Computed values

Co4Cu in R-3m
functional: MEAM (force field)
stiffness matrix element C44: 65.56 GPa
VRH Poisson's ratio: 0.325
polycrystalline P-wave velocity: 5.797 km s⁻¹
polycrystalline transverse sound velocity: 2.950 km s⁻¹
elastic Debye temperature θ_D: 439.2 K